First-principles data

At the GW (G₀W₀@r2SCAN) level, Mg3Cd4S4Se3 in P1 shows a computed largest energy gap near the Fermi level of 2.576 eV and a computed E_LUMO − E_HOMO of 2.576 eV.